Calculated properties

CaBa4Se3S2 in Cm (on the lattice of CaPb4Se3S2) was studied in HSE06, where its computed energy gap equals 2.44 eV.
LaPtZn2 in R3m, No. 160 was studied in HSE12s, where its computed energy gap equals 0.00 eV.